At the r2SCAN level, tetragonal MgAg$_{2}$GeTe$_{4}$ (No. 121) shows a mean atomic volume of 32.0 Å³ per atom.

According to r2SCAN, tetragonal NiBa$_{2}$O$_{4}$ (No. 139) has a mean atomic volume of 14.6 Å³ per atom.

According to r2SCAN, orthorhombic WScGdO$_{6}$ (No. 33) has a mean atomic volume of 12.3 Å³ per atom.

At the r²SCAN+rVV10 level, tetragonal Al$_{2}$MgSiP$_{4}$ (No. 121) shows a mean atomic volume of 20.6 Å³ per atom.

At the r²SCAN+D4 level, rhombohedral ordered GeTe$_{0.875}$Se$_{0.125}$ (No. 160) shows a mean atomic volume of 27.5 Å³ per atom.

According to r2SCAN, tetragonal Al$_{2}$Ir$_{4}$CoMn (No. 123) has a mean atomic volume of 13.4 Å³ per atom.

According to r²SCAN+rVV10, triclinic (PH$_{4}$)Cl·3HF (No. 1) has a mean atomic volume of 11.0 Å³ per atom.

According to r2SCAN, orthorhombic InGeSbTe$_{4}$ (No. 62) has a mean atomic volume of 33.0 Å³ per atom.